Simulation summary

TaGa2 [P6/mmm] by PBEsol → density of states within about 0.2 eV of the Fermi level 0.490 states/eV per atom, mean Fermi velocity 4.581 10⁵ m/s
alpha-C2La by PBE → density of states within about 0.2 eV of the Fermi level 0.303 states/eV per atom, mean Fermi velocity 8.366 10⁵ m/s
α-Hf, strained +4.5% in shear between [1-100] and [11-20] by PBEsol → density of states within about 0.2 eV of the Fermi level 0.849 states/eV per atom, Drude plasma energy (mean over directions) 4.240 eV, resistivity times mean free path, ρλ (mean over directions) 13.13 10⁻¹⁶ Ω m², energy relative to the unstrained cell 7.525 meV/atom, shear stress 2.517 GPa
AgIn [P-6m2] by PBE+D3 → density of states within about 0.2 eV of the Fermi level 0.273 states/eV per atom, mean Fermi velocity 11.83 10⁵ m/s